Li3Lu2ScPt3Sn3 (space group Imm2) by r2SCAN+SOC (remark: doubtful) -> electron effective mass m* 1.24 m_e
cubic Tl2SCl6 (space group Fm-3m, cubic) by r²SCAN -> electron effective mass m* 0.55 m_e
tetragonal Ca3PtO4 (space group I4/mmm, tetragonal) by PBEsol -> electron effective mass m* 0.84 m_e
tetragonal NaAgHgSiTe4 (space group I-4, tetragonal) by PBEsol -> electron effective mass m* 0.09 m_e
Cs2K2OBr2 (space group I4/mmm) by WC -> electron effective mass m* 0.37 m_e
monoclinic BaSrHf3O8 (space group Cm, monoclinic) by r²SCAN -> electron effective mass m* 0.76 m_e
orthorhombic ordered RbI0.5Cl0.5 (space group Amm2, orthorhombic) by r2SCAN+rVV10 -> electron effective mass m* 0.38 m_e
cubic MgHfIrAl (space group F-43m, cubic) by WC -> electron effective mass m* 1.21 m_e
orthorhombic Ba4P2S (space group Cmce, orthorhombic) by r2SCAN+D3(BJ)-ATM -> electron effective mass m* 0.27 m_e
monoclinic ordered Cs0.5K0.5AgO2 (space group C2, monoclinic) by HISS+SOC (remark: doubtful) -> electron effective mass m* 1.63 m_e
monoclinic CsZnInBr4Cl2 (space group C2, monoclinic) by mTASK -> electron effective mass m* 2.06 m_e
Cs4CuBr3 (space group Cmmm) by vdW-DF2 -> electron effective mass m* 0.61 m_e
CsLiCdSe2 (space group I-4m2) by LAK -> electron effective mass m* 0.24 m_e
monoclinic CdIn2S2Se2 (space group C2, monoclinic) by BLYP+D3(BJ) -> electron effective mass m* 0.13 m_e
rhombohedral NaLi2BiBr6 (space group R-3, rhombohedral) by HSE06 -> electron effective mass m* 0.81 m_e
monoclinic Tl2ZrBr6 (space group C2/m, monoclinic) by PBEsol -> electron effective mass m* 1.38 m_e
monoclinic ScInCl4Br2 (space group C2, monoclinic) by r2SCAN+D3(BJ) -> electron effective mass m* 1.22 m_e
tetragonal ordered Cs1.5Rb0.5Se (space group P-4m2, tetragonal) by PBEsol -> electron effective mass m* 0.32 m_e
orthorhombic ordered Ga0.75Al0.25Sb0.25As0.75 (space group Pmm2, orthorhombic) by AM05 (remark: doubtful: the gap is so narrow that the bands may be inverted) -> electron effective mass m* 0.03 m_e
triclinic ordered Ga0.2Sc0.2Al0.6N (space group P1, triclinic) by LDA -> electron effective mass m* 0.71 m_e
trigonal Rb3ClI2 (space group P-3m1, trigonal) by AM05 -> electron effective mass m* 0.37 m_e
monoclinic Cu2HgSiSTe3 (space group Cm, monoclinic) by HSE06 -> electron effective mass m* 0.19 m_e
hexagonal ordered Ba0.875Sr0.125O (space group P-6m2, hexagonal) by PBEsol+D3(BJ) -> electron effective mass m* 0.51 m_e
orthorhombic BaLaAgS2Se (space group Cmcm, orthorhombic) by PBEsol -> electron effective mass m* 1.06 m_e